| Crystal | Symmetry | System | Theory | Result |
|---|---|---|---|---|
| W3MoS2Se6 | Pm | +1.5% uniaxial strain along [010] | PBE+D3(BJ) | lattice constant a 5.602 Å; lattice constant b 3.293 Å; lattice constant c 12.60 Å; density 8.471 g/cm³; mean distance to the nearest neighbour 2.468 Å; shortest distance from Mo to its first shell of neighbours 2.405 Å |
| SbVS4 | P-6m2 | spins ferromagnetic | PBE+D3(BJ) | volume 19.3 Å³ per atom |